DFT results

PET-MAD-S 1.6+D3(BJ) (machine-learned potential) predicts that Ga3AlB2N6 (No. 8) (at 2.5 GPa) has an average volume per atom of 11.7 A^3/atom.

HSE03 predicts that Cd3ZnS2Se2 (No. 8) has a theoretical Eg of 1.75 eV.

r2SCAN+rVV10 predicts that Ga3AlN4 (No. 156) (+1% biaxial strain in the (10-10) plane) has a me* of 0.21 m_0.

PET-MAD-S 1.6 (machine-learned potential) gives Sn2GeSi7 (No. 44) a heat of formation of 0.10 eV atom⁻¹.

B3LYP gives CuFeC2O6 (No. 148) a net magnetization of 0.50 Bohr magnetons per atom.

PBEsol predicts that Y2ScInN4 (C2/m) (+1.2% uniaxial strain along [001]) has a lowest q = 0 optical phonon frequency ν_opt (minus sign if imaginary) of 112.0 cm^-1 and an average high-frequency dielectric constant of 9.525.

PBE+D3(BJ) gives stannic chloride (SnCl4) (No. 13) a density of 3.180 g/cm3, an a-axis length of 6.350 Å, a unit-cell parameter b of 7.261 Å, a lattice parameter c of 6.219 Å, a β angle of the conventional unit cell of 108.4 degrees and a Sn-site bond length averaged over the 6 nearest neighbours of 2.495 Å.

PET-OMAD-S (machine-learned potential) gives K2Be2AsP (No. 187) a heat of formation of -0.41 eV atom⁻¹.

PBE predicts that Nb3WO8 (P2/m) has an a-axis length of 4.983 Å, a unit-cell parameter b of 2.849 Å, a lattice parameter c of 9.978 Å, a density of 6.923 g/cm3, an average distance from each atom to its closest neighbor of 2.010 Å and a β angle of the conventional unit cell of 90.25 degrees.

PBE+D3(BJ) gives TiPt3S6Se2 (No. 156) (-1.2% biaxial strain in the (0001) plane) a density of states within about 0.4 eV of the Fermi energy of 0.221 states/eV per atom, an energy relative to the unstrained structure of 3.083 meV per atom and an average in-plane normal stress (+ tensile, − compressive) of -2.200 GPa.

rev-vdW-DF2 predicts that manganese selenophosphate (MnPSe3) (No. 12) has an average volume per atom of 23.2 A^3/atom.

PBEsol predicts that a sheet of Hf2SSe2Te (-1.6% biaxial strain in its plane) has a density of states within about 0.2 eV of the Fermi energy of 0.154 states/eV per atom, an energy relative to the unstrained structure of 5.011 meV per atom and an average in-plane stress σ2D (+ tensile, − compressive) of -1.222 N/m.